Simulation summary

Sc3AlN4 (R-3m), (11-20) surface, 6.2 Å film | MACE-MPA-0 (machine-learned potential) | γ_surf: 2.1 J/m²